Simulation summary

rev-vdW-DF2 gives WZr2S4Se2 (P-6m2) a density of states within about 0.2 eV of the Fermi level of 0.367 states/eV per atom.
DFT-r2SCAN predicts that tetragonal Ni3Pt4Cu (P4/mmm) has an elastic constant C13 of 188.6 GPa, an elastic constant C33 of 276.6 GPa, an elastic constant C44 of 123.1 GPa, a largest spin moment on one atom of 1.014 μB, a Poisson's ratio (Hill average) of 0.323 and a longitudinal speed of sound in a polycrystal of 4.670 km/s.